First-principles data

At the HSE06 ΔSCF on r2SCAN+rVV10 geometries level, a surface Al atom (bonded to 3 O, and to C of the adsorbate; 0.5 Å above the adsorbate-free surface's top heavy atom; one of 2 alike) beside reacted InMe3 (split into CH3In (on O) and 2 × CH3 (on Al)) on pristine (0001) facet of α-phase Al2O3 (coverage 0.73 per nm²) (remark: its lab check passed, but had no case like this; other products may be lower) shows a ΔEB(Al 2p3/2) relative to the substrate line of -0.90 eV.

According to ωB97X-D3(BJ), gaseous Ru(NMe2) (name: (dimethylamido)ruthenium) has a zero point energy (ZPE) of 2.205 eV.

At the LAK on r2SCAN geometries level, a Ga atom (bonded to 5 O; to 4 O without the defect; 3.01 Å from the defect) at interstitial H (charge -1; as a hydroxyl; nearest metals In at 2.6 Å, Zn at 2.6 Å, Ga at 3.0 Å, Ga at 3.0 Å and Ga at 3.1 Å) in amorphous InGaZnO4 of low density (5.24 g/cm³) (remark: such values missed their lab check; a learned potential made the glass; metals trap two of the electrons, and in HSE06 such forms are almost never as stable as charge +1) shows a ⁷¹Ga C_Q of -24.2 MHz.

According to LDA, monolayer SnTe in the SnS structure (at -2% strain along the zigzag axis with the other axis held, in a form with no polar shift, on the polar form's lattice) (remark: not checked against measurements; it has no polar well) has an E_tot w.r.t. the polar form of 0.00 meV per 4-atom cell.

According to binary-encounter-Bethe (BEB) theory on Hartree-Fock orbitals with an ωB97M-V threshold, gaseous Rh(MeCp)(CO)2 (name: dicarbonyl(methylcyclopentadienyl)rhodium) (remark: not checked against measurements; Hartree-Fock's electronic state may differ from DFT's) has a Maxwellian electron-impact ionization rate coefficient at Te = 2 eV of 8.6e-16 m³/s, a Maxwellian electron-impact ionization rate coefficient at Te = 3 eV of 5.3e-15 m³/s, a Maxwellian electron-impact ionization rate coefficient at Te = 5 eV of 3e-14 m³/s and a Maxwellian electron-impact ionization rate coefficient at Te = 10 eV of 1.5e-13 m³/s.

At the LAK on r2SCAN geometries level, an O atom (bonded to 3 In and 1 Ga; to 2 In and 1 Ga without the defect; 2.82 Å from the defect) at interstitial H (charge -1; as a hydroxyl; nearest metals Ga at 2.4 Å, In at 2.4 Å, Zn at 2.6 Å, In at 2.8 Å and In at 3.1 Å) in amorphous phase of In-Ga-Zn-O with 10:1:1 cation stoichiometry (remark: such values missed their lab check; a learned potential made the glass; metals trap two of the electrons, and in HSE06 such forms are almost never as stable as charge +1; includes a lasting rearrangement of the glass) shows a nuclear quadrupole coupling constant C_Q of ¹⁷O of 2.48 MHz.

According to HSE, the oxygen self-interstitial in ZrHfO4 [Pc] (an ordered alloy, in its lowest form at each charge) (remark: not checked against measurements) has a change in charged-state formation energy at EF = VBM, q = -2, hydrostatic ΔV/V = -1.5% of 137 meV, a change in charged-state formation energy at EF = VBM, q = -2, hydrostatic ΔV/V = +1.5% of -139 meV, a strain-induced shift in formation energy under -2% in-plane biaxial strain on (001), q = -2, EF = E_VBM of -78 meV, a strain-induced shift in formation energy under +2% in-plane biaxial strain on (001), q = -2, EF = E_VBM of -74 meV, a formation energy relative to the unstrained crystal at -1% strain under [100] uniaxial stress, charge -2, Fermi energy at the valence band edge of -46 meV and a formation energy relative to the unstrained crystal at +1% strain under [100] uniaxial stress, charge -2, Fermi energy at the valence band edge of 25 meV.

At the r²SCAN level, an O atom (bonded to 1 In, 1 Ga and 1 Zn; to 2 In, 1 Ga and 1 Zn without the defect; 3.17 Å from the defect) at interstitial H (charge -1; as a hydroxyl; nearest metals Ga at 2.4 Å, Ga at 2.6 Å, Zn at 2.6 Å, In at 2.7 Å and In at 2.8 Å) in amorphous phase of In-Ga-Zn-O with 5:1:3 cation stoichiometry (remark: not checked against measurements; a learned potential made the glass; it may ionize in a larger cell; metals trap two of the electrons, and in HSE06 such forms are almost never as stable as charge +1; includes a lasting rearrangement of the glass; without the cell's charged background, about 0.2 eV higher per unit of positive charge; with the core hole its sign may differ) shows an initial-state O 1s core-level binding energy shift relative to the O average in the defect-free film of -0.34 eV and a change in the atom's initial-state O 1s binding energy on introducing the defect of -0.85 eV.

At the HSE level, V_O in amorphous In-Ga-Zn-O (In:Ga:Zn = 4:1:1 at. ratio) (174-atom sample no. 3) (remark: a learned potential made the glass; not checked against measurements; the RPA puts such levels lower in energy) shows a +2/0 transition level depth below the conduction band edge, from the global-minimum site of each charge state of -0.31 eV.

At the DD-PBE0 on HSE06 geometries level, B on Si's site next to Sn on Si's site in alpha-quartz SiO2 [P3221] (charge 0, spin 1/2, about C1 symmetry, nucleus: Si with 4 O at 1.60 to 1.62 Å, 3.44 Å from the atom with the most spin) shows a site spin magnetisation (Voronoi-cell integration) of 0.000 electrons.

According to r2SCAN-D4/SMD//B3LYP-D4, the aqueous reaction H2O2 + Sn(OH)2(CH3)(OSn(OH)3) → Sn(OH)3(OOH) + Sn(OH)3(CH3) (undissociated molecules at 1 mol/L in pure water, no explicit solvent) (remark: checked against only a few measurements) has a change in Gibbs energy on reaction at 25 °C of 11.4 kJ/mol.

According to rev-vdW-DF2, CH2CHCH(ads) → CHCHCH(ads) + H(ads) on NiAl(110) with mixed Al/Ni termination (remark: not checked against measurements) has a ΔE of reaction with adsorbates at infinite separation of 0.04 eV.

According to ωB97M-V//ωB97X-D3(BJ), the gas-phase dissociation InCl3(thf)⁺ → InCl2(thf)⁺ + Cl (thf: tetrahydrofuran) (remark: not checked against measurements) has an energy of dissociation at 0 K of 0.78 eV.

According to a mean-field microkinetic model on optB88-vdW//rev-vdW-DF2 (worse than guessing on published processes), ruthenium thermal ALD on the Ru(0001) surface by alternating RuOF4 and H2 pulses (doses: 10 Pa for 2 s then 100 Pa for 10 s, with 5 s purges) (remark: this model missed its lab check; the window has gaps; near this end, the outcome rests on a by-product's vapour pressure, which is very unsure) has a lower limit of the ALD temperature window (scanned from 50 to 400 °C) of 150 °C.

According to rev-vdW-DF2, B_Si in tetragonal MoSi2(110) (Mo/Si termination, site depth 4.5 Å) has a perpendicular height of boron measured from the outermost atoms of the clean surface of -4.59 Å, a deviation of the boron atom from the regular lattice position of 0.16 Å, a d_min(B–Si) of 2.41 Å, a d_min(B–Mo) of 2.49 Å, a B Bader charge of -0.52 e and a maximum relaxation distance of any host atom of 0.12 Å.

At the r²SCAN level, Si-doped monoclinic HfO2 (P21/c) with 3.12% of cation sites substituted (stress-free, one quasi-random Hf31SiO64 cell) (remark: not checked against measurements) shows a one third of the trace of the optical dielectric tensor of 4.51.